DFT results

amorphous Al2O3 with 7.2 OH per nm², bis(ethylcyclopentadienyl)ruthenium adsorbed on a full inhibitor layer of butylphosphonic acid (bound by BuPO3H2 + OH* → PC4H10O3* + H2O; 5.4 per nm²), 1.11 nm² cell, gas at 10 Pa; transition-state theory on optB88-vdW//r2SCAN+rVV10 (remark: not checked against measurements; one patch of a glass that a learned potential made; the reference layer relaxed to a lower form; the slab has a lower form; with estimated vibrations); log10 θ$_{eq}$ of the intact molecule at 250 °C, neglecting reactions: -5.7
vacancy of As beside a vacancy of As in free-standing monolayer arsenene (buckled honeycomb); HSE06 (remark: a lower state was found; such values missed their lab check); (0/−1) defect level above the top of the valence band: 1.98 eV; (0/−1) defect level below the bottom of the conduction band: 0.29 eV; ε(0/-1) − E$_{vac}$: -3.87 eV
hydrogen-terminated silicon (100)-(2×1) with singly capped dimer atoms and 0.8 × 10¹⁴ cm⁻² of chlorine in place of hydrogen, recoil ejection of SiCl from the surface, COM kick to SiCl along the outward normal, E$_{recoil}$ = 9.692 eV, 3 Si-Si bonds to slab, group's Si at depth 1.94 Å from topmost atom, A$_{cell}$ = 1.18 nm², T = 0 K, one run; r2SCAN molecular dynamics; mag. moment on the SiCl (atomic spheres, 9.64 fs): 0.00 Bohr magnetons; mag. moment on the SiCl (atomic spheres, 20.01 fs): 0.00 Bohr magnetons; mag. moment on the SiCl (atomic spheres, 33.35 fs): 0.00 Bohr magnetons; mag. moment on the SiCl (atomic spheres, 48.57 fs): 0.00 Bohr magnetons; mag. moment on the SiCl (atomic spheres, 66.17 fs): 0.00 Bohr magnetons; mag. moment on the SiCl (atomic spheres, 88.17 fs): 0.00 Bohr magnetons
amorphous InGaZnO4 of low density (4.75 g/cm³), O atom (bonded to 1 In, 2 Ga and 1 Zn; 3.84 Å from the defect) at interstitial H (charge -1; as a hydroxyl; nearest metals Ga at 2.5 Å, Zn at 2.7 Å, In at 2.8 Å, In at 3.1 Å and In at 3.1 Å); r2SCAN (remark: not checked against measurements; a learned potential made the glass; metals trap two of the electrons, and in HSE06 such forms are almost never as stable as charge +1; includes a lasting rearrangement of the glass; without the cell's charged background, about 0.2 eV higher per unit of positive charge; with the core hole its sign may differ); O 1s BE shift (initial state only) vs. mean O BE of the defect-free film: 0.09 eV; O 1s binding energy shift without final-state effects, relative to the same atom in the absence of the defect: -0.20 eV